First-principles data

Q: What does DFT (LDA) give for the (100) surface of TaNiGe (space group Pnma) (9.3 Å film) (remark: doubtful: it includes the strain energy of another functional's geometry)?
A: The surface formation energy is 3.25 J m⁻².

Q: What does DFT-r2SCAN give for MoTa$_{7}$ (100) (space group No. 139) (6.9 Å slab)?
A: The surface formation energy is 2.65 J m⁻².

Task: estimate the AM05 result for Pd$_{2}$Co (010) (space group No. 71) (9.2 Å slab) (remark: doubtful: it includes the strain energy of another functional's geometry).
Answer: surface formation energy 2.25 J m⁻²

Task: estimate the DFT-HSE06 result for AlCuZr (10-10) (space group No. 189) (22.7 Å slab) (remark: doubtful: it includes the strain energy of another functional's geometry).
Answer: surface formation energy 2.19 J m⁻²

Q: What does r²SCAN+rVV10 give for NiPdCo (100) (space group No. 12) (10.6 Å slab)?
A: The surface formation energy is 2.25 J m⁻².

Task: estimate the r²SCAN+SOC result for Sc$_{4}$BBr$_{3}$Cl$_{2}$ (010) (space group No. 12) (7.2 Å slab) (remark: doubtful: it includes the strain energy of another functional's geometry).
Answer: surface formation energy 0.93 J m⁻²

Q: What does PET-MAD-S 1.6 (machine-learned potential) give for ZnRh$_{2}$Nb (100) (space group No. 139) (4.0 Å slab)?
A: The surface formation energy is 2.09 J m⁻².

Task: estimate the DFT-HSE06 result for the (11-20) surface of SrIrCuZn (space group R3m) (6.4 Å film) (remark: doubtful: it includes the strain energy of another functional's geometry).
Answer: surface formation energy 1.04 J m⁻²